compound & symmetry & theory & average volume per atom [Å³/atom] \\
\hline
Li$_{2}$Si & R-3m, No. 166 & GGA-PBE & 17 \\